Computed values

r2SCAN+rVV10 run on initially bare GaAs(110), after adsorbing 5.9 H per nm², 1.35 nm² cell (remark: from a provisional projection) finished: initial-state average ICOHP of the back bonds to As left unbroken, for surface Ga that gains 1 added H neighbours = -5.45 eV, final-state average ICOHP of the unbroken back bonds to As of surface Ga atoms having 1 added H neighbors = -4.79 eV